Formula; Symmetry; Functional; Result; lab value
Pd5GeSi; P4/mmm; r²SCAN; ΔE_f -0.52 eV/atom; -
alpha-MnTe; No. 194; r2SCAN+rVV10; "m_h* (ab plane) 0.21 mₑ; c-axis hole effective mass 0.64 mₑ"; hole mass = 0.25 m_e (hexagonal, in the basal plane), hole mass = 1 m_e (hexagonal, along c, 80 K, p-type, low resistivity, infrared reflectance)
ilmenite-type LiAsO3; -; r2SCAN shifted to the HSE06 gap; "long-wavelength index of refraction 1.81; high-frequency dielectric constant ε_∞ 3.28; index of refraction n for 589 nm light 1.83; optical anisotropy Δn in the long-wavelength limit 0.069; 589 nm birefringence 0.073; Abbe number 58"; -
MgZr5Zn4; No. 123; r²SCAN; resistivity × MFP, worst axis 56.4 ×10⁻¹⁶ Ω m²; -